Computed values

orthorhombic Ce2 Ge5 Pd3 (Ibam, orthorhombic) was studied in DFT-r2SCAN, where its cell volume per atom equals 19.2 Å^3/atom.

monoclinic Au1 Ba1 Cr1 Te3 (P21/m, monoclinic) was studied in r²SCAN+rVV10, where its cell volume per atom equals 28.8 Å^3/atom.

orthorhombic Mn1 Ni1 O9 P2 Zn1 (Pnma, orthorhombic) was studied in r²SCAN+U, where its cell volume per atom equals 11.3 Å^3/atom.

Within DFT-r2SCAN, rhombohedral Cu6 Mn1 Pd12 (R-3, rhombohedral) is found to have a cell volume per atom of 13.9 Å^3/atom.